Calculated properties

1. AlBN₂ (P4̄m2): hybrid DFT (HSE06) computed widest gap near the Fermi level 4.409 eV, computed gap between filled and empty levels 4.409 eV